First-principles data

Crystal, System, Method, Remark, net Bader charge of the aluminum atom in the ground state [e], Bader charge of Al with the core hole (hole charge included) [e]
F/a-Al2O3 at 7.2 F atoms nm⁻², "surface Al atom (bonded to 4 O and F, and to F of the adsorbate; 3.2 Å below the adsorbate-free surface's top heavy atom) beside reacted F2 (split into 2 × F (on Al)), adsorbate coverage of 0.90 per nm²", r²SCAN on r²SCAN+rVV10 geometries, "one small patch, and a learned potential made the glass; the surface is metastable, as it has a lower form; other products may be lower", 2.53, 3.02